Benchmark for monoclinic MoO2 (P21/c)

Cohesive energy
- calculated, r²SCAN: 5.88 eV/atom
- calculated, RPA, on the r2SCAN+U structure: 5.56 eV/atom
- calculated, r2SCAN+rVV10: 6.06 eV/atom
- measured: 6.03 eV per atom (atomization enthalpy at 298 K, from measured heats, thermochemical cycle)

Formation energy
- calculated, BEEF-vdW, with its ensemble's spread: -1.759 eV/atom
- calculated, LAK: -2.169 eV/atom
- calculated, HSE06+D3: -1.865 eV/atom
- calculated, GGA-PBE: -1.927 eV/atom
- calculated, r2SCANh: -2.077 eV/atom
- calculated, r²SCAN: -2.11 eV/atom
- calculated, optB86b-vdW: -2.109 eV/atom
- calculated, GGA-PBEsol: -2.024 eV/atom
- calculated, DFT-LDA: -2.321 eV/atom
- calculated, r2SCAN+rVV10: -2.156 eV/atom
- calculated, HSE: -1.905 eV/atom
- calculated, rev-vdW-DF2: -2.098 eV/atom
- calculated, PBE0: -1.917 eV/atom
- calculated, SCAN: -2.115 eV/atom
- measured: -588.7 kJ/mol, or -2.034 eV/atom (formation enthalpy, 298 K)
- measured: -589 kJ/mol, or -2.03 eV/atom (formation enthalpy, monoclinic)